Computed values

Crystal & Space group & Case & Method & Remark & Binding energy E$_b$ (positive values indicate an attractive interaction) [eV] \\
\hline
molybdenum & Im-3m, no. 229 & Ru-S pair (Ru on Mo's site and S on Mo's site), 108-site supercell, pair separation 2.44 Å, lattice-site separation 2.73 Å, 3 common host neighbors & RPBE on rescaled r2SCAN geometries & the same calculation in r2SCAN missed its lab check on indium's pairs in Cu and Ag & 0.318 \\